| crystal | case | theory | remark | result |
|---|---|---|---|---|
| (110) face of bare tungsten | ordered monolayer of the phosphonic acid C6H7O3P (R-PO(OH)2 → RPO3H* + ½ H2, R = phenyl), coverage 4.72 molecules nm⁻², 2 per surface cell | rev-vdW-DF2 | this kind of calculation missed its lab check | d_SAM (top uncoated-surface atom to top adsorbate atom, excl. H) 7.3 Å |
| SiCl₂ adsorbed on Si-terminated CoSi₂(111) precovered with 10.8 O per nm² | slab area 1.12 × 10⁻¹⁴ cm² per cell | rev-vdW-DF2 | this method missed its lab check on clean surfaces; the surface itself rearranges; the layer rearranges into a lower form than its reference; an adsorbed state may be short-lived; the layer has a lower arrangement that the search missed; may include a further rebuilding of the surface | adsorption energy E_ads (negative = bound) -1.26 eV; adsorption energy penalty vs. the clean surface (positive = weaker binding) 0.99 eV |
| β-Si₃N₄(0001) with surface densities of 6.0 nm⁻² for NH₂ and 6.0 nm⁻² for NH | band of the Si-N stretch of NH bonded to Hf and Si (2 modes per cell) at the reacting site after the step N-H* + Hf(NEtMe)4 → N-Hf(NEtMe)3* + HNEtMe, computational cell 1.5 nm² in area | PBEsol | the product may have lower forms | ⟨d⟩ of the stretching bonds 1.715 Å |
| Ge | oxygen–fluorine complex (Oᵢ–Fᵢ), ground-state configuration in each charge state | r²SCAN | - | lowest principal value of the elastic dipole tensor for q = +1, EF = E_VBM (positive = expansive) 7.6 eV; second-largest principal value of the elastic dipole tensor Pij at q = +1 with the Fermi level at the valence band edge (positive sign for expansion) 12.0 eV; elastic dipole tensor, max. principal value (q = +1, EF at VBM, > 0 for expansion) 15.0 eV |